Calculations on Al2Ga2P3As [No. 6] with GW (G₀W₀@PBE) yield a theoretical band gap of 1.92 eV. With MEAM (force field), we obtain for the Ti-Al compound TiAl2 [No. 65] (uniaxially strained by +2.25% along [001], zero transverse strain) a lowest optical phonon at the zone centre (negative if imaginary) of 184.2 cm⁻¹. With DFT (PBEsol), we obtain for Pr2AuO4 (praseodymium gold oxide) [No. 139] a magnetic moment of 0.54 μB per atom. With DFT-LDA, we obtain for Si3Sn [No. 115] (-0.8% equibiaxial strain in (001)) a theoretical band gap of 0.00 eV. Calculations on vanadium trialuminide (VAl3) [No. 139] (fixed TiAl3 cell) with DFT (PBE) yield a density of states within about 0.2 eV of the Fermi level of 0.236 states/eV per atom and a mean Fermi velocity of 2.042 10⁵ m/s. With r2SCAN+D3(BJ), we obtain for HfPtS2Se2 [No. 156] (uniaxially strained by +2% along [1-100], zero transverse strain) a mean distance to the nearest neighbour of 2.512 Å, a shortest distance from S to its first shell of neighbours of 2.429 Å and a longest distance from S to its first shell of neighbours of 2.549 Å. Calculations on ZrHf2TiS8 (zirconium hafnium titanium sulfide) [No. 21] with DFT (PBE) yield a formation energy of -1.37 eV per atom. With r2SCAN meta-GGA, we obtain for SnWO5 (tin tungsten oxide) [No. 107] (remark: doubtful) an electron effective mass of 1.45 electron masses. With DFT (PBEsol), we obtain for RbFe2O6 (rubidium iron oxide) [No. 227] (fixed RbOs2O6 cell) a magnetic moment of 0.78 μB per atom. Calculations on HfZrGe2O8 [No. 12] (+0.5% uniaxial deformation along [010]) with r2SCAN meta-GGA yield a theoretical smallest direct gap of 1.906 eV. Calculations on the Au-Ta compound AuTa [No. 123] (fixed AuCu cell) with DFT-LDA yield a theoretical band gap of 0.00 eV. Calculations on bismuth oxide fluoride (BiOF) [No. 166] with GW (G₀W₀@PBE) yield a theoretical band gap of 4.07 eV. When BiOF (P4/nmm) is measured, the band gap is 3.4 eV.